When the (001) surface plane of orthorhombic yttrium borate (Pnma) is calculated with r2SCAN (remark: perhaps lowered by a distortion), the E<sub>surf</sub> is 0.46 J/m2.
We ran r2SCAN+rVV10 on monoclinic TcCCl<sub>7</sub> (C2/m) and found that its maximum atomic magnetic moment μ<sub>max</sub> is 1.86 μ_B, its magnetization is 0.00 T and its energetic preference for ferromagnetism over the lowest-lying alternative ordering is -6 meV per magnetic atom.